Sc$_3$BiSe$_4$Cl$_4$ (Cm, no. 8)
functional: MACE-MPA-0+D3(BJ) (machine-learned potential)
heat of formation: -1.67 eV atom⁻¹